{"formula": "Rh₂Ir", "sg": "P3̄m1, trigonal", "xc": "DFT (PBEsol)", "resistivity from phonons at 300 K (in the basal plane) [μΩ cm]": 4.614, "resistivity from phonons at 300 K (along c) [μΩ cm]": 5.186, "electron-phonon coupling constant λ": 0.365, "electrons' mean free path at 300 K [nm]": 8.548}
{"formula": "Al₆P₂AsSb₃", "sg": "P3m1, trigonal", "xc": "DFT (PBEsol)", "elastic constant C33 [GPa]": 129.0, "elastic constant C44 [GPa]": 29.40, "Poisson's ratio (Hill average)": 0.274, "Vickers hardness (empirical estimate) [GPa]": 5.177, "longitudinal speed of sound in a polycrystal [km/s]": 5.474, "transverse speed of sound in a polycrystal [km/s]": 3.055}
{"formula": "Cd₂BeTe₃", "sg": "P3m1, trigonal", "case": "(0001) in-plane biaxial strain of +1.2%", "xc": "r2SCAN meta-GGA", "remark": "without LO-TO splitting", "top optical phonon [cm-1]": 472}
{"formula": "SrAg2In", "sg": "F-43m", "xc": "DFT (PBEsol)", "remark": "without LO-TO splitting", "top optical phonon [cm-1]": 159}